Calculated properties

tetragonal ScHfN2 [P4/mmm, tetragonal] | r²SCAN+SOC | density of states N(E) averaged over approximately EF ± 0.4 eV: 0.216 states/eV per atom
monoclinic Ca3Hf2TaN6 (100) [C2/m, monoclinic], 13.9 Å slab | DFT (PBEsol) | calculated electronic band gap: 0.00 eV
monoclinic LiAg3Cu2P2S8 [C2, monoclinic] | hybrid DFT (HSE06) | Ag2CuPS4–Li2CuPS4 mixing energy (Aem2 endmembers as reference): -3.529 meV per atom
hexagonal MgTi5 [P-6m2, hexagonal], neutral Ti on the Mg site (TiMg), 24-atom supercell, Ti-rich conditions | hybrid DFT (HSE06) (remark: doubtful: it includes the strain energy of another functional's geometry) | defect formation enthalpy ΔHf: 0.15 eV
L10 titanium aluminide, K substituting for Ti, 1/16 substitution | DFT (PBEsol) | density of states N(E) averaged over approximately EF ± 0.4 eV: 0.901 states/eV per atom
rhombohedral ScCuO2, Sc-site Ta (TaSc), 1 out of 7 | hybrid DFT (HSE06) (remark: doubtful: it includes the strain energy of another functional's geometry) | energy of substitution: 5.22 eV
tetragonal BaZnGe3 (100) [I4mm, tetragonal], 4.7 Å slab | BLYP | work function: 3.04 eV
rhombohedral NaLi2MoF6 [R-3, rhombohedral], F-site Cl (ClF), 1 out of 24 | DD-r²SCANH | calculated largest energy gap near the Fermi level: 7.995 eV | calculated HOMO-LUMO gap: 7.995 eV | M_tot per cell: 12 Bohr magnetons | largest atomic spin magnetic moment: 2.042 Bohr magnetons
trigonal NiSe [P-3m1, trigonal], neutral Se vacancy defect (VSe), 36-atom supercell | DFT (r2SCAN) | density of states N(E) averaged over approximately EF ± 0.4 eV: 0.818 states/eV per atom
M'-GdTaO4 (010), 5.5 Å slab | DFT (r2SCAN) | largest atomic spin magnetic moment: 6.750 Bohr magnetons
orthorhombic In3As2Sb (110) [Cmc21, orthorhombic], 13.0 Å slab | DFT (LDA) | ionisation energy: 5.01 eV
hexagonal NbVIr6 [P-6m2, hexagonal] | hybrid DFT (HSE06) | density of states N(E) averaged over approximately EF ± 0.4 eV: 0.305 states/eV per atom | VRH shear modulus G: 214.5 GPa | Young's modulus (Voigt–Reuss–Hill average): 537.5 GPa | maximum zone-centre vibrational frequency of the computational cell: 231.8 cm⁻¹ | Poisson's ratio from the Hill-averaged bulk and shear moduli: 0.253 | speed of sound (longitudinal, polycrystalline): 5.828 km s⁻¹